First-principles data

Compound, Space group, Case, Method, Remark, Result
CaTi2O4, Cmcm, "Ga substitutional on Ti (Ga_Ti), 1 in every 12 substituted", GAM, -, energy of substitution 2.2 eV
KScTe4, P4/nbm, -, DFT (PBEsol), -, elastic stiffness constant C33 38.04 GPa; elastic stiffness constant C44 11.90 GPa; Voigt-Reuss-Hill Poisson ratio ν_VRH 0.265; longitudinal sound speed in the polycrystalline material 3.245 km s⁻¹; shear sound speed (polycrystalline) 1.836 km s⁻¹; Debye temperature derived from elastic moduli 193.3 K
YbScBi4O8I2, I4/mmm, -, MACE-MPA-0 (machine-learned potential), -, polycrystalline shear modulus in the Voigt-Reuss-Hill approximation 28.47 GPa; Young's modulus E in the Hill approximation 74.58 GPa; max. Γ phonon freq. (computed cell) 551.9 1/cm; mixing enthalpy with respect to P4/mmm YbBi2O4I and P4/mmm ScBi2O4I -24.05 meV atom⁻¹; Voigt-Reuss-Hill Poisson ratio ν_VRH 0.310; longitudinal sound speed in the polycrystalline material 3.583 km s⁻¹
CoPtPdCu, P4mm, "Li substitutional on Cu (Li_Cu), 1 in every 8 substituted", DFT (PBEsol), -, energy of substitution -0.6 eV
Zn7S4Se3, Cm, "Cd substitutional on Zn (Cd_Zn) (site 4 of 7), 1 in every 14 substituted", DFT (r2SCAN), -, energy of substitution 0.5 eV
InBi, P-6m2, "Hg substituting for In, 1 in 18", SCAN+rVV10, "doubtful: the cells may differ in a second way, such as a distortion that only some of them made, so their differences needn't come from the stated change", density of electronic states g(E) within roughly 0.4 eV on either side of the Fermi level 0.465 states/eV per atom
antiperovskite Ca3SnO, Pm-3m, "Sb substitutional on Sn (Sb_Sn), 1 in every 8 substituted", DFT (PBEsol), doubtful, total magnetic moment per cell 0.242 Bohr magnetons; highest spin magnetic moment among all atomic sites 0.005 Bohr magnetons
Rh2Au3Zn4, P-3m1, "(11-20)-oriented surface, 8.6-Å-thick slab", DFT (PBEsol), -, workfunction 4.9 eV
ordered Sc8Se0.5S0.5, P-62m, -, PET-MAD-S 1.6 (machine-learned potential), -, ΔHf -0.5 eV/atom
YGe2NbO6, Amm2, "(010) surface, 9.3 Å film", DFT (PBEsol), -, γ_surf 0.6 J m-2
Ti5MnIr6, Immm, "Zr substitutional on Ti (Zr_Ti) (next to 8 Ir), 1 in every 10 substituted", DFT (r2SCAN), doubtful, energy of substitution 0.8 eV
VRu2Si, P4/mmm, "Mo substitutional on vanadium (Mo_V), 1 in every 8 substituted", DFT (r2SCAN), doubtful, lattice parameter a 4.174 Å; lattice parameter c 2.974 Å; average bond length at the dopant site (8 nearest neighbors) 2.600 Å; relative variation of the volume per atom 0.939 %
K2TaNbO6, Cm, "Mo substitutional on Ta (Mo_Ta), 1 in every 4 substituted", DFT (r2SCAN), -, energy of substitution 4.0 eV
RbAgH2Br4, I222, "(010)-oriented surface, 8.1-Å-thick slab", TASK, -, electron affinity χ 1.3 eV
CrIr, P4/mmm, -, vdW-DF3-opt1, -, theoretical band-gap energy 0.0 eV
La2PbTiO6, R3, "Bi substitutional on Pb (Bi_Pb), 1 in every 4 substituted", r2SCAN+rVV10, -, energy of substitution 1.1 eV
GaPTe2Se2, P1, -, DFT (LDA), doubtful: it relaxed to a cell whose proportions differ from the given one's by over 8%, cell volume per atom 27 Å^3/atom
AlIn3Br12, C2, -, r2SCAN+D3(BJ), -, ΔHf -1.3 eV/atom
MoRh5Ga4, P4/mmm, -, DFT (PBEsol), without LO-TO splitting, highest optical phonon frequency at Γ 242 1/cm
ordered SrSe0.25Te0.75, Cmmm, -, DFT (r2SCAN), -, Debye temperature derived from elastic moduli 225.9 K
CsAgTeS3, P21/c, -, DFT (PBEsol), without LO-TO splitting, highest optical phonon frequency at Γ 352 1/cm
BaCaRh4In2, P2/m, -, SevenNet-l3i5 (machine-learned potential), -, mixing enthalpy with respect to R-3m BaRh2In and R-3m CaRh2In 13.97 meV atom⁻¹
La2BiFeO6, R3, -, r2SCAN+rVV10, -, highest spin magnetic moment among all atomic sites 4.068 Bohr magnetons
FeCoNi3, Cmcm, "(010)-oriented surface, 17.3-Å-thick slab", DFT (r2SCAN), -, γ_surf 2.5 J m-2
Sc3Ru2Cu, P4/mmm, -, PET-OMat-S (machine-learned potential), -, B0 111 GPa
chromium sulfide chloride, P3m1, "freestanding sheet, layer count 1", r2SCAN+rVV10, -, magnetic moment 1.0 μB/atom
Pt3Ga, I4/mcm, -, DFT (r2SCAN), -, density of electronic states g(E) within roughly 0.2 eV on either side of the Fermi level 0.512 states/eV per atom
CdIn2SeTe3, P1, "neutral Te-on-Cd antisite, 35-atom cell, from the pure elements", DFT (PBEsol), -, energy of formation 2.0 eV
NiSiSe, -, "(100) film, about 8 Å thick, with S for the outermost Se", MGGAC, -, theoretical direct band gap 0.180 eV
VRuGa, I4mm, "(110)-oriented surface, 10.6-Å-thick slab", DFT (r2SCAN), -, density of electronic states g(E) within roughly 0.2 eV on either side of the Fermi level 0.690 states/eV per atom
FeCoPd2, I4/mmm, "(100)-oriented surface, 5.6-Å-thick slab", DFT (r2SCAN), -, theoretical band-gap energy 0.0 eV
YFeIrSi2, I-4m2, "Mn substitutional on Fe (Mn_Fe), 1 in every 5 substituted", DFT (r2SCAN), -, density of electronic states g(E) within roughly 0.4 eV on either side of the Fermi level 0.433 states/eV per atom; spin polarization around the Fermi energy 0.30 %; total magnetic moment per cell 2.444 Bohr magnetons; highest spin magnetic moment among all atomic sites 3.197 Bohr magnetons